{"formula": "Lu2Hf2O5Se2", "sg": "I4/mmm", "xc": "DFT (r2SCAN)", "average electron effective mass [m₀]": 0.65}